According to r2SCAN, BaYSc4Te8 (P2/m, no. 10) has a density of 5.11 g/cm³, an energy above competing phases of 37 meV/atom, a cohesive energy of 4.45 eV/atom and a states at Fermi level of 0.25 per eV per atom.

At the r2SCAN level, Ti2AsSe2 (R-3m, no. 166) shows a density of 5.25 g/cm³, an energy above competing phases of 28 meV/atom, a cohesive energy of 4.63 eV/atom and a states at Fermi level of 0.51 per eV per atom.